Simulation summary

- the reaction Pt(CH3)2(cod)* → Pt(CH3)2* + cod* on Pt(111), cod: 1,5-cyclooctadiene: harmonic transition-state theory on optB88-vdW//rev-vdW-DF2 (remark: the same calculation in rev-vdW-DF2 missed its lab check on barriers; it probably has a faster way to split; no saddle, and the path may rise further) log10 of the forward rate constant in s⁻¹ (200 °C) 11.9, log10 of the forward rate constant in s⁻¹ (300 °C) 12.3, log10 of the forward rate constant in s⁻¹ (400 °C) 12.6, log10 of the backward rate constant in s⁻¹ (300 °C, per site at unit coverages) 6.4, log10 of the reaction probability per collision from the gas (300 °C) 0.0
- a-In-Ga-O (cation ratio In:Ga = 1:2), O atom (bonded to 2 In and 1 Ga; 3.81 Å from the defect) at an O vacancy holding one H (charge -1; as H on metal; the missing O was bonded to 2 Ga; nearest metals Ga at 1.4 Å, Ga at 1.7 Å, Ga at 2.6 Å, In at 2.9 Å and In at 3.5 Å): r2SCAN meta-GGA (remark: not checked against measurements; a learned potential made the glass; metals trap two of the electrons, and in HSE06 such forms are almost never as stable as charge +1; without the cell's charged background, about 0.2 eV higher per unit of positive charge; with the core hole its sign may differ) initial-state O 1s binding-energy shift (relative to its element's mean in the defect-free film) -0.23 eV, initial-state O 1s binding-energy shift (relative to the same atom without the defect) -0.06 eV
- single interstitial Mo atom in a-Sc$_{2}$O$_{3}$, charge state q = +2, electron chemical potential at midgap, average over the cells' most stable sites: DD-PBE0 on r2SCAN geometries (remark: not checked against measurements; a learned potential made the glass; charge or spin leaves the guest in some cells) solution energy (against a free Mo atom) -4.46 eV
- (Nd, Al) co-substituted perovskite CaTiO$_{3}$ (6 Nd on Ca sites and 6 Al on Ti sites per 8 formula units), single SQS, unstressed, space group Pm, a ≤ b ≤ c (pseudocubic), single-domain, T = 0 K, strain held fixed: DFT-LDA (remark: the same calculation in r2SCAN+rVV10 missed its lab check; r2SCAN+rVV10 overestimates undoped CaTiO3's permittivity) lowest principal static permittivity 20.6, middle principal static permittivity 28.5, highest principal static permittivity 29.4
- am-In$_{2}$O$_{3}$, In atom (neighbours O at 2.06, 2.10, 2.16, 2.16 and 2.31 Å; nearest metal In at 3.13 Å; 2.87 Å from the defect) at interstitial H (charge +1; as a hydroxyl; nearest metals In at 2.6 Å, In at 2.7 Å, In at 2.8 Å, In at 2.9 Å and In at 2.9 Å): HSE06 ΔSCF on r2SCAN geometries (remark: not checked against measurements; a learned potential made the glass; without the cell's charged background, about 0.2 eV higher per unit of positive charge) core-level In 3d binding-energy shift (relative to its element's mean in the defect-free film) 0.27 eV
- indium monophosphide [F-43m, no. 216], Li interstitial at the (111) intrinsic stacking fault, defect charge of +1: r2SCAN (VASP) (remark: not checked against measurements; uncertain by about 0.005 eV from the potential step across the fault) segregation energy (on the lowest site in the fault, negative if bound, from the side of the polar fault on which the guest's energy is lower) 0.193 eV, segregation energy (on the lowest site near the fault, negative if bound, from the side of the polar fault on which the guest's energy is lower) -0.001 eV
- HCO adsorbed on Ru(0001) with a precoverage of 5.9 CO nm⁻², simulation cell of 1.02 nm² in the surface plane: r2SCAN+rVV10//rev-vdW-DF2 (remark: the same calculation in rev-vdW-DF2 missed its lab check on clean surfaces; an adsorbed state may be short-lived) formation energy (against CH4(g), H2O(g) and H2(g)) 1.34 eV, change in adsorption energy from the clean surface (positive if weaker) 0.11 eV
- amorphous 1:4:1 indium-gallium-zinc oxide, O atom (bonded to 3 Ga at 1.82 to 2.01 Å), undefected host, quenched structure no. 6: r2SCAN meta-GGA (remark: such values missed their lab check; a learned potential made the glass) quadrupole coupling C_Q of ¹⁷O 3.75 MHz, field-gradient asymmetry η 0.43
- amorphous 1:3:2 indium-gallium-zinc oxide, O atom (bonded to 2 Ga and 1 Zn; 2.64 Å from the defect) at an O vacancy (charge +2; the missing O was bonded to 3 Ga and 1 Zn; nearest metals Ga at 2.1 Å, Ga at 2.3 Å, Ga at 2.3 Å, Zn at 2.4 Å and Ga at 3.0 Å): LAK on r2SCAN geometries (remark: such values missed their lab check; a learned potential made the glass) quadrupole coupling C_Q of ¹⁷O 4.85 MHz
- gallium mononitride, pair made of a vacancy on the N sublattice and a Sn dopant on a Ga site, most favourable atomic arrangement for each defect charge: HSE06 hybrid DFT (remark: not checked against measurements) transition level above the valence band top at a hydrostatic volume change of -1.5% (+2/+1) 2.502 eV, transition level above the valence band top at a hydrostatic volume change of +1.5% (+2/+1) 2.571 eV, transition level above the valence band top at +2% biaxial strain in the (001) plane (+2/+1) 2.507 eV, transition level above the valence band top at -1% strain under uniaxial stress along [100] in the most favourable orientation (+2/+1) 2.434 eV, transition level above the valence band top at +1% strain under uniaxial stress along [100] in the most favourable orientation (+2/+1) 2.488 eV
- amorphous 3:1:2 indium-gallium-zinc oxide, In atom (bonded to 6 O; 3.97 Å from the defect) at interstitial H (charge -1; as H on metal; nearest metals In at 1.8 Å, Zn at 2.0 Å, Ga at 2.7 Å, In at 2.8 Å and Zn at 2.9 Å): r2SCAN meta-GGA (remark: such values missed their lab check, which had only other elements; a learned potential made the glass; usually not the lowest form at this charge; includes a lasting rearrangement of the glass) quadrupole coupling C_Q of ¹¹⁵In 177 MHz, field-gradient asymmetry η 0.86
- the reaction Si2Cl6* → 2 SiCl3* on Co/Si-terminated CoSi(100) precovered with 2.6 acac per nm², 1.56 nm² cell, acac: acetylacetonate: optB88-vdW//rev-vdW-DF2 (remark: the same calculation in rev-vdW-DF2 missed its lab check on clean surfaces' barriers; a lower path, on which other bonds change too, may exist; it binds differently on the clean surface; the clean surface's cell may differ in width) energy of the transition state less that on the clean surface, both relative to the gas 2.91 eV
- amorphous In-Ga oxide (In:Ga = 1:5), O atom (bonded to 1 In and 2 Ga; 3.36 Å from the defect) at an O vacancy with two H 4.2 and 7.2 Å away (charge +2; as one H on metal and a hydroxyl; the missing O was bonded to 3 Ga; the metals nearest to the vacant site are Ga at 1.9 Å, Ga at 2.2 Å, Ga at 2.3 Å, Ga at 3.0 Å and Ga at 3.0 Å): r2SCAN meta-GGA (remark: not checked against measurements; a learned potential made the glass; without the cell's charged background, about 0.2 eV higher per unit of positive charge; with the core hole its sign may differ) initial-state O 1s binding-energy shift (relative to its element's mean in the defect-free film) -0.09 eV, initial-state O 1s binding-energy shift (relative to the same atom without the defect) -0.28 eV
- bare (1-102) surface of α-Al$_{2}$O$_{3}$, etch step (*Cl)2(*O)2AlCl → the surface without it + AlCl3(g) (AlCl3 leaving; once the site has reacted with 3 HCl), periodic slab with a lateral area of 1.22 nm²: rev-vdW-DF2//r2SCAN+rVV10 (remark: not checked against measurements; a lower path may exist; other bonds change too; the products lie above the transition state; the saddle covers only part of the step) overall barrier (largest rise from any state to a later one, desorption included) 2.71 eV
- amorphous Ga-Zn oxide (Ga:Zn = 2:1), O atom (bonded to 2 Ga and 2 Zn at 1.89 to 2.49 Å), defect-free, quenched sample 7: r2SCAN meta-GGA (remark: such values missed their lab check; a learned potential made the glass) quadrupole coupling C_Q of ¹⁷O 3.66 MHz, field-gradient asymmetry η 0.80
- hydroxylated rutile SnO2(110), with 4.7 terminal OH and 4.7 bridging OH per nm², reaction O-H* + In(acac)3 → O-In(acac)2* + Hacac (first ligand exchange), 1.29 nm² cell: r2SCAN+rVV10 (remark: sensitive to the slab's thickness) zero-point correction to the adsorption energy before reaction -0.01 eV, zero-point correction to the reaction energy (from the separated reactants to the separated products) 0.01 eV
- monoclinic HfO2 [P21/c], Sr on Hf's site next to W on Hf's site, charge -1, spin 1/2, about C1 symmetry, nucleus: Hf with 7 O at 2.06 to 2.26 Å, 3.45 Å from the atom with the most spin: PBEsol on HSE06 geometries net spin on the atom (in its Voronoi cell) 0.007 electrons
- the reaction H2O2* → OOH* + H* on Ir(111) precovered with 2.9 CH2CHCH2 per nm², 1.03 nm² cell: harmonic transition-state theory on r2SCAN+rVV10//rev-vdW-DF2 (remark: the same calculation in rev-vdW-DF2 missed its lab check on clean surfaces' barriers; any barrier to entering the layer is left out) log10 of the reaction probability per collision from the gas (300 °C, if the layer doesn't block it) -0.6
- Al$_{3}$Ir [P6$_{3}$/mmc, no. 194], pair made of a vacancy on the Ir sublattice and O in an interstitial position: r2SCAN meta-GGA (remark: the lattice has imaginary phonons in one or more functionals; a host atom left its site as it relaxed; may depend on the cell's size) relaxation volume (192-site supercell) -3.5 Å³, distance from the defect atom to the nearest Al atom 1.86 Å, distance from the O defect atom to the center of the vacant site 2.20 Å
- Cu substituting for Al at the coincidence interface of Al3Sc(111) with Si-terminated 3C-SiC(111), one solute atom per 1.16 nm², matched at 4:13 surface cells, rotated by 13.9°, SiC strained by 4.1% and 4.1%: r2SCAN meta-GGA (remark: not checked against measurements; an idealized interface, with no sites tried inside the SiC; the conductor would break within itself first; includes a transfer of charge that parted faces wouldn't have) free-surface segregation energy from a substitutional site in bulk Al3Sc (negative if bound) (solute on the SiC fracture surface) 1.66 eV
- Pca21-phase Hf$_{0.5}$Zr$_{0.5}$O$_{2}$ doped with 12.5% La and 6.25% Ti (cation-site basis) and containing 3.12% compensating O vacancies (O-site basis), σ = 0, Hf$_{13}$Zr$_{13}$La$_{4}$Ti$_{2}$O$_{62}$ SQS (one configuration), monodomain, direction 1 = longest axis, direction 3 = +P defined from the fluorite structure: r2SCAN meta-GGA (remark: not checked against measurements; functionals disagree widely) piezoelectric constant d33 -0.3 pm/V, piezoelectric constant d33,f of a clamped film (along c) -0.90 pm/V
- As$_{2}$Se$_{3}$ in non-crystalline form, one NH3 molecule, guest at the saddle point, in the migration bottleneck of one glass model, centred 2.27 Å from the nearest atom before gas insertion, tightest contact H to Se 2.64 Å: r2SCAN+rVV10 (remark: a learned potential made the glass; a lower path may be missing) harmonic wavenumber of the guest with the glass held still (highest mode) 3530 cm-1, harmonic wavenumber of the guest with the glass held still (2nd highest mode) 3510 cm-1, harmonic wavenumber of the guest with the glass held still (3rd highest mode) 3400 cm-1, harmonic wavenumber of the guest with the glass held still (4th highest mode) 1630 cm-1, harmonic wavenumber of the guest with the glass held still (5th highest mode) 1600 cm-1, harmonic wavenumber of the guest with the glass held still (6th highest mode) 1080 cm-1
- lanthanum-doped HfO$_{2}$ in the polar Pca2_1 phase, La on 6.25% of cation sites with compensating V_O on 1.56% of O sites, biaxially strained (+2%) (001) film, single Hf$_{30}$La$_{2}$O$_{63}$ SQS, coherent polarization reversal, O-crossing path through Pbcm (cation planes traversed): DFT (PBEsol) (remark: the same calculation in r2SCAN+rVV10 missed its lab check; real films switch at far lower fields) intrinsic coercive field from the path's steepest slope (forward) 16.9 MV/cm, intrinsic coercive field from the path's steepest slope (backward) 16.9 MV/cm
- dangling bond on a Ga atom back-bonded to two As and one O, near the interface between Al$_{2}$O$_{3}$ and GaAs(001) terminated by Ga, 0.8 Å into the GaAs from interface 1, the upper cation-terminated (001) face of GaAs against Al2O3, total charge 0, reaction: among the atoms of Ga• + HF, a step that breaks As-Ga, Al-O and F-H and forms Al-F: r2SCAN meta-GGA (remark: one path at one site in one model; a more direct path may be much lower; not checked against measurements) energy of the transition state relative to the neutral dangling bond alone and HF in the gas -0.14 eV